Calculated properties

crystal & space group & case & method & calculated VBM–CBM gap [eV] \\
\hline
Ga3PAs2 & Cm & +2.4% uniaxial strain along [001], other dimensions held & HSE06@PBE & 1.04 \\
Zn$_3$CaO$_4$ & No. 25 & - & HSE06@PBE & 2.97 \\
ordered SnS$_{0.5}$Se$_{1.5}$ & No. 164 & P-3m1 order with 25% unlike pairs & r2SCAN+D3(BJ) & 0.88 \\
ordered Ga$_{0.5}$Al$_{0.5}$As$_{0.5}$Sb$_{0.5}$ & No. 6 & - & PBE0 & 1.35 \\